Calculated properties

We ran PBEsol on PdPtGe [Amm2] (+1.8% shear, axes [010] and [001]) and found that its mean distance to the nearest neighbour is 2.501 Å, its shortest distance from Pd to its first shell of neighbours is 2.434 Å and its longest distance from Pd to its first shell of neighbours is 2.911 Å.
When Fe3Co2Pd [P4/mmm] (cell parameters taken from Fe3Co2Ni) is calculated with PBEsol, the mean distance to the nearest neighbour is 2.391 Å and the mean distance from the Pd site to its 14 nearest neighbours is 2.658 Å.
When SiGe5N8 [Pm] (+0.75% shear, axes [010] and [001]) is calculated with PBE, the mean distance to the nearest neighbour is 1.827 Å, the shortest distance from Si to its first shell of neighbours is 1.752 Å and the longest distance from Si to its first shell of neighbours is 1.801 Å.
When GeSiO4 [Cc] (+2% (100) biaxial strain, out-of-plane dimension fixed) is calculated with r²SCAN, the mean distance to the nearest neighbour is 1.633 Å, the shortest distance from O to its first shell of neighbours is 1.601 Å and the longest distance from O to its first shell of neighbours is 1.743 Å.